Calculated properties

formula  space group  system  method  remark  result
atomic O adsorbed on Si-terminated Mo3Si(110) precovered with 11.8 O per nm²  -  1.35 nm² cell  rev-vdW-DF2  the surface itself rearranges; the layer has a lower arrangement that the search missed  d_min(O–Si), adsorbate O to surface Si 1.59 angstrom; d_min(O–Mo), adsorbate O to surface Mo 2.12 angstrom
bixbyite indium sesquioxide  -  vacancy-N pair (V_In–N_O), charge +1, spin 1/2, on the In site with 6 O at a mean 2.19 Å, about C1 symmetry, nucleus: N with 2 O at 1.36 to 1.37 Å, part of the defect and with the most spin  DD-PBE0 on HSE06 geometries  this charge is never the stable one  ¹⁴N isotropic hyperfine coupling constant 45.5 MHz; ¹⁴N dipolar HFCC A_dip (A∥ = A_iso + 2A_dip) 43.1 MHz; ¹⁴N quadrupole coupling constant e²qQ/h 5.11 MHz; Voronoi spin population of the atom 0.709 electrons
indium monophosphide  -  P-P pair (P_In–P_In), charge +2, Cs symmetry, local vibrational mode: the 5th highest of 12 found about its light atoms  r2SCAN  the defect has a further local mode, which wasn't calculated; further local modes may be missing; may depend on the cell's size and k-points  kinetic-energy weight of the mode on the defect P more distant from its closest P 0.36; proportion of the vibrational mode's kinetic energy localised on the phosphorus neighbour with the greater share among the 2 at 2.29 Å from the defect's phosphorus 0.18; E_kin(atom)/E_kin(mode) for P at 2.29 Å from the defect P (smaller ratio of 2 such atoms) 0.17; share of the mode's kinetic energy on the defect's P with the shorter distance to its nearest P 0.12; fraction of the mode's kinetic energy on one P atom 2.25 Å from the defect P atom 0.04; proportion of the vibrational mode's kinetic energy localised on the phosphorus neighbour with the greater share among the 2 at 2.28 Å from the defect's phosphorus 0.04
N dangling bond (backed by two Si) with Se in place of the N near the interface of SiO2 on Si3N4  -  4.4 Å into the amorphous Si3N4 from interface 1  HSE06  one site in one model; shallow levels aren't counted  stable defect charge at EF − EV = 0, with EV that of a-Si3N4 2 e; stable charge state at the CBM of amorphous Si3N4 0.00 e
Hf in place of one Mo atom 0.7 Å below the Mo(111) surface  -  -  BEEF-vdW on rescaled rev-vdW-DF2 geometries  the same calculation in rev-vdW-DF2 missed its lab check on pure metals  E_sub (Hf replacing Mo, solid Hf and Mo as references) -0.22 eV; energy of the impurity at this site relative to the same kind of site 5.2 Å deep (negative means more stable here) -0.09 eV
bulk ZnSe (F-43m) in which 3.12% of the selenium sites are occupied by arsenic (impurity density 6.9×10²⁰ cm⁻³)  -  periodic array of neutral dopants, at the undoped r2SCAN lattice, no spin-orbit coupling  LAK on r2SCAN geometries  not checked against measurements  dopant-induced VB edge shift (host-core reference) 0.200 eV; retained spectral weight at the valence band maximum (VBM) 75 %; arsenic character of the valence band edge 13 %; VB edge exchange splitting (minority spin minus majority spin) 0.051 eV; doping-induced conduction band edge shift (aligned at the host cores) 0.072 eV; conduction-band-edge spectral weight after doping 99 %
amorphous Si3N4 with 4.3 F and 4.3 NH per nm²  -  etch step (*N)2(*NH)SiF + HF(g) + H2O(g) → (*N)2SiF2···*NH2 + H2O(g) (HF adding across the Si-N back bond (to *NH), with H2O as the proton's relay), at the Si that starts bonded to F at 1.59, N at 1.69, N at 1.80 and N at 1.84 Å, 1.16 nm² cell  r2SCAN+rVV10  not checked against measurements; one patch of a glass that a learned potential made; one site of one small amorphous model; the surface is metastable, as it has a lower form  coadsorption energy E_coads of both reactant molecules (negative = bound) -1.34 eV
a shorted capacitor of wurtzite Ga0.67Sc0.33N (0001) between N-ended VN(111) electrodes  -  8 cation planes thick, ordered alloy with zigzag chains of the rarer cation, rock-salt VN strained to fit the film, abrupt single-domain model, at the interface that the polarization points toward  r2SCAN+rVV10  not checked against measurements; an electrode reconstructed  film–electrode spacing, measured from the outermost cations to the first electrode plane 1.99 angstrom; rumpling of the electrode's first atomic plane 0.08 angstrom; QTAIM charge per unit area on the closer half of the electrode -4.92 e/nm²; average Bader charge per N atom in the film's outermost N layer -1.63 e; maximum vertical offset Δz of the film's N from its outermost cations (positive toward the electrode) -0.61 angstrom
amorphous In-Ga-Zn oxide (In:Ga:Zn = 1:3:6)  -  Zn atom (bonded to 4 O at 1.90 to 2.00 Å), defect-free, quenched sample 8  HSE06 on r2SCAN geometries  such values missed their lab check; a learned potential made the glass  C_Q (e²qQ/h) of ⁶⁷Zn -16.0 MHz
sapphire (aluminium oxide)  -  O-site N (N_O), net spin 1 μB at charge 0 and 0 μB at charge -1  DD-r2SCAN  -  transition level ε(0/-) measured from the VBM 4.12 eV; transition level ε(0/-) measured down from the CBM 6.03 eV
surface reaction Ni(CH2CHCH2)2* → Ni(CH2CHCH2)(CH2CCH2)* + H* on nickel-terminated δ-Ni2Si(100) (axes b < a < c) precovered with 4.8 iodine atoms/nm²  -  1.05 nm² cell  harmonic transition-state theory on r2SCAN+rVV10//rev-vdW-DF2  the same calculation in rev-vdW-DF2 missed its lab check on clean surfaces' barriers; the barrier may be too high, as the path starts above the reactants' lowest state; the layer rearranges into a higher form than its reference, and a lower one may exist; may be too fast, as any rise to the separated fragments isn't counted  log10 of the reactive sticking coefficient at 300 °C, neglecting site blocking by the layer -7.8
MgZn7Se8  F-43m  Zn-site Na (Na_Zn), an ordered alloy, on the 24g site with 4 Se neighbours at a mean 2.46 Å, with the pure elements as reservoirs  rev-vdW-DF2 with HSE06 band edges  not checked against measurements  E_form (EF at midgap) 0.50 eV; defect charge state q (EF at midgap) -1 e
CNH2* → NH2* + C* on Si/Ti-terminated Ti5Si3(0001)  -  -  RPBE//rev-vdW-DF2  the program warned about an electronic state; a lower path, on which other bonds change too, may exist  energy barrier for the surface reaction from the adsorbed initial state 1.20 eV
TaN  P-62m  Co on Ta's site, the lowest of the inequivalent sites  PBEsol on r2SCAN geometries  not checked against measurements; may not be converged with the cell's size  heat of solution of cobalt (references: bulk Co and bulk Ta) 3.14 eV
interstitial H near the interface of nitrided SiO2 on 4H-SiC(11-20)  -  1.4 Å into the amorphous SiO2 from interface 1, bonded to 1 N at charge +1, bonded to 1 Si at charge -1  HISS  one site in one model; a metastable level in HSE06; the H stays a proton, with its electrons on the stack's own atoms; the same calculation in HSE06 missed its lab check  Fermi level above the 4H-SiC VBM at which charge states 0 and -1 have equal formation energy 2.15 eV
hydroxylated (101) surface of α-cristobalite SiO2 with 4.9 single silanol groups nm⁻²  -  etch step (*O)SiF3 + HF(g) + NH3(g) → *OH + NH3(g) + SiF4(g) (HF breaking the last Si-O back bond, with NH3 as the proton's relay; once the site has reacted with 2 HF), 1.63 nm² cell  ωB97M-V//r2SCAN+rVV10 with a CCSD(T) cluster correction  not checked against measurements  reaction energy from the separated reactants to the separated products -0.09 eV; ΔE_rxn (separated reactants → adsorbed products, before desorption) -0.91 eV; energy to desorb both gaseous products 0.81 eV